wurtzite GaN (space group P63mc), Ti(Ga), net spin moment: 0 μB for charge +1, 1 μB for charge 0 by HSE06 + one-dimensional multiphonon theory (remark: other routes probably dominate; depends on where the coupling is taken; such values missed their lab check badly, and real capture can be far faster) => direct multiphonon-emission cross section for conduction-band electron capture at 300 K, q = +1 2.4e-18 cm², direct multiphonon-emission cross section for conduction-band electron capture at 150 K, q = +1 3.7e-18 cm², direct multiphonon-emission cross section for conduction-band electron capture at 450 K, q = +1 2.1e-18 cm², Cn (300 K, direct multiphonon capture, defect charge q = +1 before capture) 6.2e-11 cm³/s, thermal activation energy of σn near 300 K, electron capture at q = +1 -0.01 eV